Crystal, System, Theory, Remark, Passivation reaction energy (negative if exothermic) exchanging atoms with H2 molecules (Fermi level at mid-gap of GaN) [eV]
V_N + H near the Al2O3/GaN(0001) interface, "0.9 Å from the Al2O3/N-face GaN(000-1) interface (interface 2), on the GaN side", r2SCAN, one site in one model; includes a wider rearrangement of the stack; the passivant doesn't stay bonded at the defect; an unsure charge correction; not checked against measurements, 0.10